DFT-r2SCAN gives a (21-31)-oriented ordered Nb<sub>3</sub>Sn<sub>0.25</sub>Ge<sub>0.75</sub> surface (R-3c, No. 167) a surface energy of 2.01 J/m².

DFT-r2SCAN predicts that a (010)-oriented Cu<sub>2</sub>SiTe<sub>3</sub> surface (Cc, No. 9) has a surface energy of 0.39 J/m².

r2SCAN+rVV10 predicts that a (151)-oriented In<sub>4</sub>Bi<sub>3</sub> surface (Cmcm, No. 63) (remark: perhaps lowered by a distortion) has a surface energy of 0.53 J/m².

DFT-r2SCAN predicts that a (01-12)-oriented RaPbF<sub>6</sub> surface (R-3, No. 148) has a surface energy of 0.38 J/m².

r2SCAN+rVV10 gives the (110) surface of LiHgTaS4 (I-4) a surface energy of 0.79 J/m².

DFT-r2SCAN predicts that a (102)-oriented Pd<sub>2</sub>AgZn surface (P4/mmm, No. 123) has a surface energy of 1.32 J/m².

DFT-r2SCAN predicts that a (001)-oriented Y<sub>3</sub>Pt<sub>3</sub>InSb<sub>2</sub> surface (Imm2, No. 44) has a surface energy of 1.07 J/m².

DFT-r2SCAN gives a (1-10)-oriented BaLaNb<sub>2</sub>O<sub>3</sub>N<sub>3</sub> surface (P1, No. 1) a surface energy of 1.33 J/m².

r2SCAN+U gives a (021)-oriented LuCu<sub>6</sub>Ta<sub>7</sub>O<sub>22</sub> surface (C2, No. 5) a surface energy of 1.25 J/m².

DFT-r2SCAN predicts that the (101) surface of Mg2AuGa8 (P4/mmm) has a surface energy of 0.60 J/m².

DFT-r2SCAN gives a (12-32)-oriented beta-Cd<sub>3</sub>TeO<sub>6</sub> surface a surface energy of 1.02 J/m².

DFT-r2SCAN gives a (210)-oriented MgAlSbTe surface (Pna2<sub>1</sub>, No. 33) a surface energy of 0.36 J/m².

DFT-r2SCAN gives a (010)-oriented β-SiB<sub>3</sub> surface (remark: may be polar) a surface energy of 2.13 J/m².

DFT-r2SCAN gives a (0001)-oriented GaSiCN surface (R3m, No. 160) (remark: may be polar) a surface energy of 3.44 J/m².

r2SCAN+rVV10 gives the (10-10) surface of CsTaBr6 (R-3) a surface energy of 0.15 J/m².

r2SCAN+rVV10 predicts that a (211)-oriented Li<sub>7</sub>MgCu<sub>4</sub>Ge<sub>3</sub>Si surface (P-43m, No. 215) has a surface energy of 1.22 J/m².

DFT-PBEsol predicts that the (01-13) surface of YZrTiN3 (P3m1) has a surface energy of 1.77 J/m².

DFT-r2SCAN gives a (101)-oriented Fe<sub>3</sub>Co<sub>2</sub>Ir<sub>3</sub> surface (P4/mmm, No. 123) a surface energy of 2.82 J/m².

r2SCAN+D4 predicts that a (0001)-oriented AlSi<sub>2</sub>S surface (P-3m1, No. 164) has a surface energy of 0.11 J/m².

r2SCAN+rVV10 predicts that the (0 0 1) triclinic Re$_2$SeS$_3$ surface (P-1) has a surface energy of 0.18 J/m².

DFT-r2SCAN gives a (0001)-oriented Ni<sub>3</sub>GaTe<sub>2</sub> surface (P6<sub>3</sub>/mmc, No. 194) (ISPIN = 1) a surface energy of 0.07 J/m².

DFT-r2SCAN gives a (0001)-oriented Ti<sub>5</sub>Sn<sub>3</sub> surface (P6<sub>3</sub>/mcm, No. 193) a surface energy of 1.51 J/m².

DFT-r2SCAN gives the (100) surface of Pb3ZnO4 (I-43m) (remark: perhaps lowered by a distortion) a surface energy of 0.36 J/m².

DFT (LDA) predicts that the (11-20) surface of BaNiO3 (P63cm) (no spin) has a surface energy of 0.74 J/m².